Computed values

the reaction Ru(cymene)(tmm)* + O* → Ru(tmm)* + cyclo[C(CH(CH3)2)CH(O)CHC(CH3)CHCH]* on Ru(0001) (cymene: p-cymene, tmm: trimethylenemethane) was studied in rev-vdW-DF2 (remark: this method missed its lab check; the path may rise further; only an estimate, as no saddle converged), where its E_TS − E_IS, with the reactants adsorbed separately as the initial state equals 2.53 eV.
Within optB88-vdW//rev-vdW-DF2, the reaction NbCl* + H* → Nb* + HCl* on Si-terminated NbSi2(10-12) (remark: the same calculation in rev-vdW-DF2 missed its lab check) is found to have an E_TS − E_IS, with the reactants adsorbed separately as the initial state of 2.84 eV.
the reaction CH2CCHC* + O* → CHCCHC* + OH* on the Ir(111) surface was studied in rev-vdW-DF2 (remark: this method missed its lab check; a much lower path may exist), where its E_TS − E_IS, with the reactants adsorbed separately as the initial state equals 1.56 eV.
the reaction Mo((CH3)3CN)2Cl2* + Al(CH3)2* → Mo((CH3)3CN)2Cl* + Al(CH3)2Cl* on Mo(110) was studied in r2SCAN+rVV10//rev-vdW-DF2 (remark: the same calculation in rev-vdW-DF2 missed its lab check; a lower path, on which other bonds change too, may exist; the barrier may be far too high, as the path may not begin at the reactant's lowest pose; further bonds break past the saddle), where its E_TS − E_IS, with the reactants adsorbed separately as the initial state equals 0.68 eV.
Within optB88-vdW//rev-vdW-DF2, the reaction SiF* + H* → HF* + Si* on Ni/Si-terminated NiSi(111) (remark: the same calculation in rev-vdW-DF2 missed its lab check) is found to have an E_TS − E_IS, with the reactants adsorbed separately as the initial state of 2.26 eV.
the formation of Ti(N(CH3)2)2Cl* and AlCl3* from Ti(N(CH3)2)2Cl2* and AlCl2* on the Al termination of Al3Ti(110) was studied in r2SCAN+rVV10//rev-vdW-DF2 (remark: the same calculation in rev-vdW-DF2 missed its lab check), where its E_TS − E_IS, with the reactants adsorbed separately as the initial state equals 0.41 eV.
Within rev-vdW-DF2, the reaction Rh(C2H5)(CO)2* + H* → Rh(CO)2* + C2H6* on the Rh(111) surface (remark: this method missed its lab check) is found to have an E_TS − E_IS, with the reactants adsorbed separately as the initial state of 1.16 eV.
the reaction cyclo[CH2CHCHCH2CHCHCHCH]* + O* → cyclo[CH2CHCHCHCHCHCHCH]* + OH* on Cu(111) was studied in RPBE//rev-vdW-DF2, where its E_TS − E_IS, with the reactants adsorbed separately as the initial state equals 0.21 eV.
Within rev-vdW-DF2, the surface reaction AlH2(ads) + CuI(ads) → AlH2I(ads) + Cu(ads) on Al-terminated θ-CuAl2(001) (remark: this method missed its lab check; the surface itself rearranges) is found to have an E_TS − E_IS, with the reactants adsorbed separately as the initial state of 0.49 eV.
the reaction H2O* + F* → HF* + OH* on Si-terminated tetragonal WSi2(112) was studied in r2SCAN+rVV10//rev-vdW-DF2 (remark: the same calculation in rev-vdW-DF2 missed its lab check; the surface itself rearranges), where its E_TS − E_IS, with the reactants adsorbed separately as the initial state equals 0.70 eV.
Within optB88-vdW//rev-vdW-DF2, the reaction Al(N(CH3)2)* + H* → Al* + HN(CH3)2* on Al-terminated RuAl(100) (remark: the same calculation in rev-vdW-DF2 missed its lab check) is found to have an E_TS − E_IS, with the reactants adsorbed separately as the initial state of 1.86 eV.
Within optB88-vdW//rev-vdW-DF2, the surface reaction SiH4(ads) + F(ads) → SiH3(ads) + HF(ads) on Si-terminated PtSi(011) (lattice parameters b < a < c) (remark: the same calculation in rev-vdW-DF2 missed its lab check) is found to have an E_TS − E_IS, with the reactants adsorbed separately as the initial state of 2.02 eV.
Al(CH3)3I(ads) + TiI3(ads) → Al(CH3)2I(ads) + Ti(CH3)I3(ads) on Al-terminated γ-TiAl(110) was studied in optB88-vdW//rev-vdW-DF2 (remark: the same calculation in rev-vdW-DF2 missed its lab check; the saddle is only one stage's, and another may be higher; a lower minimum lies just before the saddle; DFT didn't follow the whole path; a reactant or product has no intact minimum), where its E_TS − E_IS, with the reactants adsorbed separately as the initial state equals 0.10 eV.
Within rev-vdW-DF2, the elementary step TiF2(ads) + H(ads) → TiF(ads) + HF(ads) on C54-TiSi2(111) with Si termination (remark: this method missed its lab check; the saddle is only one stage's, and another may be higher; DFT didn't follow the whole path) is found to have an E_TS − E_IS, with the reactants adsorbed separately as the initial state of 1.34 eV.
Within optB88-vdW//rev-vdW-DF2, the RhSi(011) surface process Si2H6* + Cl* → SiH3SiH2* + HCl* (terminating layer Si, MnP-type crystal, axis order b < a < c) (remark: the same calculation in rev-vdW-DF2 missed its lab check; a lower minimum lies just before the saddle; further bonds break past the saddle) is found to have an E_TS − E_IS, with the reactants adsorbed separately as the initial state of 1.20 eV.
the reaction WCp2* + O* → W(Cp)* + cyclo[CH(O)CHCHCHCH]* on W(110) was studied in optB88-vdW//rev-vdW-DF2 (remark: the same calculation in rev-vdW-DF2 missed its lab check; the saddle is only one stage's, and another may be higher; DFT didn't follow the whole path), where its E_TS − E_IS, with the reactants adsorbed separately as the initial state equals 2.20 eV.
Within r2SCAN+rVV10//rev-vdW-DF2, the reaction Sc(Me-amd)2* + H* → Sc(Me-amd)* + HMe-amd* on Al/Sc-terminated Al3Sc(111) (HMe-amd: N,N'-dimethylacetamidine, Me-amd: N,N'-dimethylacetamidinate) (remark: the same calculation in rev-vdW-DF2 missed its lab check) is found to have an E_TS − E_IS, with the reactants adsorbed separately as the initial state of 2.25 eV.
Within optB88-vdW//rev-vdW-DF2, the Langmuir–Hinshelwood reaction of TaNCl2* with H* yielding TaNCl* and HCl* on N-terminated epsilon-TaN(10-11) (remark: the same calculation in rev-vdW-DF2 missed its lab check; only an estimate, as no saddle converged; a reactant or product has no intact minimum) is found to have an E_TS − E_IS, with the reactants adsorbed separately as the initial state of 4.14 eV.
the surface reaction NH_ads + O_ads → OH_ads + N_ads on Ni(111) was studied in RPBE//rev-vdW-DF2, where its E_TS − E_IS, with the reactants adsorbed separately as the initial state equals 1.61 eV.
Within rev-vdW-DF2, MoBr2* + H* → MoBr* + HBr* on the Mo/N-terminated β-Mo2N(001) surface (remark: this method missed its lab check; the program warned about an electronic state; only an estimate, as no saddle converged) is found to have an E_TS − E_IS, with the reactants adsorbed separately as the initial state of 2.47 eV.